formula, symmetry, system, method, result
Ac12Mg8Ir5, F-43m, -, PBEsol, mass per unit volume 8.54 g/cc; energy above the convex hull of competing phases 109 meV per atom; N(EF) 1.02 per eV per atom
Cs4Li4Cu2Ga2Se5S3, P2, -, r2SCAN, mass per unit volume 4.35 g/cc; energy above the convex hull of competing phases 30 meV per atom; cohesive energy per atom 3.39 eV per atom
B2AsP, P3m1, -, r²SCAN+rVV10, mass per unit volume 4.20 g/cc; energy above the convex hull of competing phases 43 meV per atom; cohesive energy per atom 5.06 eV per atom
KNaIn2Te4 (potassium sodium indium telluride), P4/mcc, -, r²SCAN+rVV10, mass per unit volume 5.16 g/cc; cohesive energy per atom 2.98 eV per atom
intermetallic NaTiBi, I4/mmm, -, r²SCAN+rVV10, mass per unit volume 6.11 g/cc; energy above the convex hull of competing phases 72 meV per atom; cohesive energy per atom 3.17 eV per atom; N(EF) 0.26 per eV per atom
HgTa2S4 (mercury tantalum sulfide), P1, -, r²SCAN+rVV10, mass per unit volume 7.80 g/cc; energy above the convex hull of competing phases 5 meV per atom; cohesive energy per atom 5.29 eV per atom; N(EF) 0.34 per eV per atom
HfVO4F, P4/n, -, r²SCAN+rVV10, mass per unit volume 5.56 g/cc; energy above the convex hull of competing phases 13 meV per atom; cohesive energy per atom 6.63 eV per atom
Pt14CuGe, C2/m, no spin, r2SCAN, mass per unit volume 19.76 g/cc; cohesive energy per atom 5.54 eV per atom; N(EF) 1.277 per eV per atom
GdZr7O15F, P1, -, r2SCAN, mass per unit volume 6.22 g/cc; energy above the convex hull of competing phases 42 meV per atom; cohesive energy per atom 7.39 eV per atom
intermetallic Hf2OsCd, P4/nmm, -, r2SCAN, mass per unit volume 14.19 g/cc; energy above the convex hull of competing phases 98 meV per atom; cohesive energy per atom 5.81 eV per atom; N(EF) 0.59 per eV per atom
TlBa2TaO6, R-3, -, r2SCAN, mass per unit volume 8.39 g/cc; energy above the convex hull of competing phases -38 meV per atom; cohesive energy per atom 5.77 eV per atom
Dy2SiO5, C2/c, -, r2SCAN, mass per unit volume 7.05 g/cc; energy above the convex hull of competing phases 37 meV per atom
Mn2MoN3 (manganese molybdenum nitride), P6_3/mmc, -, r2SCAN, mass per unit volume 7.03 g/cc; energy above the convex hull of competing phases 19 meV per atom; cohesive energy per atom 5.01 eV per atom; N(EF) 0.28 per eV per atom
BiReO4 (bismuth rhenium oxide), C2/c, -, r2SCAN, mass per unit volume 9.56 g/cc; energy above the convex hull of competing phases 53 meV per atom; N(EF) 0.34 per eV per atom
CaTa2F12 (calcium tantalum fluoride), R-3, -, r²SCAN+rVV10, mass per unit volume 4.93 g/cc; energy above the convex hull of competing phases 5 meV per atom; cohesive energy per atom 5.65 eV per atom
KCaAs (potassium calcium arsenide), P4/nmm, -, r2SCAN, mass per unit volume 2.56 g/cc; energy above the convex hull of competing phases -70 meV per atom; cohesive energy per atom 2.97 eV per atom
Y2Ac3Al3O12, Ia-3d, -, r2SCAN, mass per unit volume 6.53 g/cc; energy above the convex hull of competing phases 59 meV per atom; cohesive energy per atom 6.79 eV per atom
intermetallic ThZrMn18Co20, I4/m, -, r2SCAN, mass per unit volume 8.47 g/cc; energy above the convex hull of competing phases 73 meV per atom; cohesive energy per atom 4.24 eV per atom; N(EF) 0.60 per eV per atom
intermetallic Sc4CuAu3, Im-3m, -, r2SCAN, mass per unit volume 9.19 g/cc; energy above the convex hull of competing phases 7 meV per atom; cohesive energy per atom 4.50 eV per atom; N(EF) 0.61 per eV per atom
Sc2Ti2ON2, R-3m, -, r2SCAN, mass per unit volume 4.66 g/cc; cohesive energy per atom 6.45 eV per atom; N(EF) 0.46 per eV per atom
Ir10Cu2Au16Be12Cd2Al3, Cm, -, r2SCAN, mass per unit volume 15.10 g/cc; energy above the convex hull of competing phases 17 meV per atom; cohesive energy per atom 4.69 eV per atom; N(EF) 0.20 per eV per atom
Ti2Sb3Se2S2, P-1, -, r²SCAN+D4, mass per unit volume 4.97 g/cc; energy above the convex hull of competing phases 19 meV per atom; N(EF) 0.22 per eV per atom
MgHf2TiN4 (magnesium hafnium titanium nitride), P-3m1, -, r2SCAN, mass per unit volume 9.39 g/cc; energy above the convex hull of competing phases 25 meV per atom; cohesive energy per atom 6.58 eV per atom; N(EF) 0.20 per eV per atom
TaNb2N3 (tantalum niobium nitride), P-62m, -, r2SCAN, mass per unit volume 9.88 g/cc; energy above the convex hull of competing phases 6 meV per atom; cohesive energy per atom 7.21 eV per atom; N(EF) 0.09 per eV per atom